Simulation summary

SevenNet-0 (machine-learned potential) run on LiSbF4 (lithium tetrafluoroantimonate(III)) (space group R-3m, No. 166) finished: energy of formation = -2.4 eV per atom
GGA-PBE run on intermetallic Co2PtNi (space group C2/m, No. 12), +2.4% equibiaxial strain in (001) finished: net moment = 1.1 μB per atom
vdW-DF run on VPt2Se4Te2 (space group C2/m, No. 12) (remark: doubtful: it includes the strain energy of another functional's geometry) finished: energy of formation = -0.2 eV per atom
PW91 run on AuNiS2 (gold nickel sulfide) (space group R-3m, No. 166) finished: density of states within about 0.4 eV of the Fermi level = 0.573 states/eV per atom
WC run on MnO (manganous oxide) (space group R-3m, No. 166) finished: net moment = 0.0 μB per atom
MACE-MPA-0 (machine-learned potential) run on TaNbN2 (tantalum niobium nitride) (space group Cm, No. 8) finished: energy of formation = -1.1 eV per atom
DFT-LDA run on Pd2NiGe2Si (space group P-4m2, No. 115), -3.6% equibiaxial strain in (001) finished: density of states within about 0.2 eV of the Fermi level = 0.276 states/eV per atom
rigid-ion Morse (force field) run on GeSi3O8 (space group Immm, No. 71) finished: bulk modulus = 295 GPa
PET-OMat-S+D3(BJ) (machine-learned potential) run on marcasite-type RuSb2 (space group Pnnm), -1% biaxial strain in the (001) plane finished: lowest optical phonon at the zone centre (negative if imaginary) = 87.72 cm⁻¹
Stillinger-Weber (force field) run on Hg2SSe (space group P-4m2, No. 115), -0.5% equibiaxial strain in (001) finished: volume = 26 Å³ per atom
PET-OMat-S (machine-learned potential) run on intermetallic FeCoPt (space group I4mm, No. 107) finished: lowest optical phonon at the zone centre (negative if imaginary) = 115.4 cm⁻¹
PBE+D3(BJ) run on Ga3AlN4 (gallium aluminum nitride) (space group Pm, No. 6), Pm-type order, 38% pairs of dissimilar atoms finished: volume = 11 Å³ per atom
BLYP run on wurtzite cadmium(II) sulfide (space group P6_3mc, No. 186) finished: calculated band gap = 0.9 eV [observed: band gap = 2.4 eV (bulk)]
GGA-PBE run on MgZnSSe (space group P3m1), +1.5% biaxial strain in the (0001) plane (remark: without LO-TO splitting) finished: top optical phonon = 327 cm⁻¹
PBE+U run on CdNi2F8 (cadmium nickel fluoride) (space group I422, No. 97) finished: lattice constant a = 5.266 Å, lattice constant c = 10.43 Å
GGA-PBE run on SrRuO3 (monostrontium ruthenate) (space group Cmcm, No. 63) (remark: doubtful: it includes the strain energy of another functional's geometry) finished: energy relative to the Imma structure = 39.23 meV/atom